Crystal; Case; Method; Remark; Long-range migration enthalpy E_m from the ground-state site, q = +2 [eV]
an O vacancy in amorphous InGaZnO4 of low density (5.24 g/cm³); 168-atom sample no. 5; DD-PBE0; "a learned potential made the glass; not checked against measurements; corrected for the glass's own relaxation"; 2.19